Computed values

formula; symmetry; system; functional; result
Al₂CO; R3̄m, No. 166; (112̄0)-plane biaxial strain: +2%; DFT-PBEsol; minimum optical phonon frequency ω_min at the Γ point (imaginary modes negative) 138.9 cm-1
Co₂NbSi₂; I4/mmm, No. 139; (100)-plane biaxial strain: +1.6%; DFT-PBEsol; minimum optical phonon frequency ω_min at the Γ point (imaginary modes negative) 145.1 cm-1
Pt₃ZrS₅Te₃; P3m1, No. 156; -; rVV10; minimum optical phonon frequency ω_min at the Γ point (imaginary modes negative) 21.31 cm-1
Mo₃IrCuAl₃; P3m1, No. 156; -; DFT-PBEsol; "minimum optical phonon frequency ω_min at the Γ point (imaginary modes negative) 89.26 cm-1; ρab (phonon-limited, 300 K) 118.4 μΩ cm; phonon-limited electrical resistivity ρc at 300 K 25.09 μΩ cm; electron-phonon interaction constant lambda 0.355; electron mean free path at 300 K 4.816 nm"
BaMgAu₂; R3̄m, No. 166; -; DFT-r2SCAN; minimum optical phonon frequency ω_min at the Γ point (imaginary modes negative) 67.85 cm-1
Ir7Cu; Fm-3m; -; GFN1-xTB (tight binding); minimum optical phonon frequency ω_min at the Γ point (imaginary modes negative) 59.11 cm-1
Zn₂SnGeN₄; I4̄, No. 82; -; DFT-PBEsol; minimum optical phonon frequency ω_min at the Γ point (imaginary modes negative) 150.1 cm-1
Ta2Mo3; I4/mmm; -; SevenNet-0 (machine-learned potential); minimum optical phonon frequency ω_min at the Γ point (imaginary modes negative) 76.47 cm-1
CdHgSSe; Pmm2; -; DFT-PBEsol; "minimum optical phonon frequency ω_min at the Γ point (imaginary modes negative) 29.48 cm-1; average lattice thermal conductivity at 300 K 1.686 W m-1 K-1; Tr(κL)/3 at 300 K with zero isotopic mass variance 1.703 W m-1 K-1"
ZrAuGe₂; P4/nmm, No. 129; lattice fixed to that of ZrCuGe₂; MACE-MPA-0 (machine-learned potential); minimum optical phonon frequency ω_min at the Γ point (imaginary modes negative) 13.24 cm-1
MgCdHg2Se4; I-42m; -; DFT-PBEsol; minimum optical phonon frequency ω_min at the Γ point (imaginary modes negative) 23.30 cm-1
Na₂AgCl₃; Immm, No. 71; (001)-plane biaxial strain: +2%; PBE0; minimum optical phonon frequency ω_min at the Γ point (imaginary modes negative) 48.80 cm-1
Cd₅HgSe₃Te₃; P3m1, No. 156; -; DFT-PBEsol; "minimum optical phonon frequency ω_min at the Γ point (imaginary modes negative) 16.84 cm-1; average lattice thermal conductivity at 300 K 1.851 W m-1 K-1; Tr(κL)/3 at 300 K with zero isotopic mass variance 1.865 W m-1 K-1"
SrHfO₃; Cmcm, No. 63; (001) in-plane biaxial strain of +3%, no out-of-plane cell relaxation; DFT-PBEsol; "minimum optical phonon frequency ω_min at the Γ point (imaginary modes negative) 31.34 cm-1; ⟨ε∞⟩ 4.385; n∞ (orientational average) 2.094"
Na₃Ag₂AuCl₆; C2/m, No. 12; -; DFT-HSE06; minimum optical phonon frequency ω_min at the Γ point (imaginary modes negative) 25.73 cm-1
zircon ScVO₄; -; at p = 4 GPa; MACE-MPA-0 (machine-learned potential); minimum optical phonon frequency ω_min at the Γ point (imaginary modes negative) 109.0 cm-1
Cu₂InGaTe₄; I4̄2m, No. 121; -; DFT-r2SCAN; minimum optical phonon frequency ω_min at the Γ point (imaginary modes negative) 51.36 cm-1
ScInAl₂O₆; P3̄m1, No. 164; -; DFT-r2SCAN; minimum optical phonon frequency ω_min at the Γ point (imaginary modes negative) 115.8 cm-1
Ca₃W₂N₆; I4/mmm, No. 139; (001)-plane biaxial strain: -1.2%; DFT-r2SCAN; minimum optical phonon frequency ω_min at the Γ point (imaginary modes negative) 70.06 cm-1
CuSc₂O; R3m, No. 160; (0001)-plane biaxial strain: -1.5%; DFT-PBEsol; minimum optical phonon frequency ω_min at the Γ point (imaginary modes negative) 135.0 cm-1
In6As5N; P31m; +0.5% biaxial strain in the (10-10) plane; DFT-PBEsol; minimum optical phonon frequency ω_min at the Γ point (imaginary modes negative) 42.33 cm-1
AgCNS; Pnnm, No. 58; (001)-plane biaxial strain: +0.75%; MACE-MPA-0 (machine-learned potential); minimum optical phonon frequency ω_min at the Γ point (imaginary modes negative) 18.05 cm-1
Ti₄TaCo₃; P4/mmm, No. 123; -; DFT-PBEsol; minimum optical phonon frequency ω_min at the Γ point (imaginary modes negative) 68.11 cm-1
CsNaSn2O3; C2; -; MACE-MPA-0 (machine-learned potential); minimum optical phonon frequency ω_min at the Γ point (imaginary modes negative) 12.23 cm-1
YCuZnAl₂; I4mm, No. 107; -; DFT-HSE06; minimum optical phonon frequency ω_min at the Γ point (imaginary modes negative) 116.7 cm-1
SiC; I2₁2₁2₁, No. 24; at p = 15 GPa; DFT-r2SCAN; minimum optical phonon frequency ω_min at the Γ point (imaginary modes negative) 239.9 cm-1
Ti₂TaVGe₂; P4̄m2, No. 115; lattice fixed to that of Ti₂ZrVGe₂; DFT-HSE06; minimum optical phonon frequency ω_min at the Γ point (imaginary modes negative) 107.2 cm-1
NbMoRhAl; P4mm, No. 99; -; PET-MAD-S 1.6 (machine-learned potential); minimum optical phonon frequency ω_min at the Γ point (imaginary modes negative) 126.2 cm-1
Nb; Fddd, No. 70; (010)-plane biaxial strain: +1.5%; DFT-r2SCAN; minimum optical phonon frequency ω_min at the Γ point (imaginary modes negative) 51.23 cm-1
LiCaIrH₆; F4̄3m, No. 216; -; DFT-HSE06; minimum optical phonon frequency ω_min at the Γ point (imaginary modes negative) 144.1 cm-1
LaIrCuZn; R3m, No. 160; lattice fixed to that of SrIrCuZn; MACE-MPA-0 (machine-learned potential); minimum optical phonon frequency ω_min at the Γ point (imaginary modes negative) 58.32 cm-1
BaSrZnTeO6; Cm; -; DFT-PBEsol; "minimum optical phonon frequency ω_min at the Γ point (imaginary modes negative) 26.11 cm-1; ⟨ε∞⟩ 4.716; n∞ (orientational average) 2.172"